Calculated properties

r²SCAN+rVV10 run on Sr7Mg5Cd12As16 (P-3m1, No. 164) finished: volume = 24.9 Å³/atom
r²SCAN+rVV10 run on α-PbO2-type GeO2 (Pbcn) finished: computed least direct gap = 2.88 eV [expt.: GeO2 (rutile, P42/mnm): optical gap = 5.35 eV (direct-allowed transition)]
r2SCAN run on SnV16S24 (P-1, No. 2) finished: magnetic moment = 0.00 μB/atom
r2SCAN run on LaRu2P2 (P2_1/m, No. 11) finished: density = 6.95 g/cm³, energy above competing phases = 36 meV/atom, cohesive energy = 5.78 eV/atom, states at Fermi level = 0.42 per eV per atom